DFT results

r2SCAN predicts that Pd3Cu2Zn (space group P-3m1) has a dNN(Pd–Cu) of 2.57 Å and a dNN(Pd–Zn) of 2.59 Å.
r2SCAN predicts that BiO12P4Rb (space group C2/c) has a dNN(P–O) of 1.48 Å, a dNN(Bi–O) of 2.43 Å and a dNN(Rb–O) of 2.83 Å.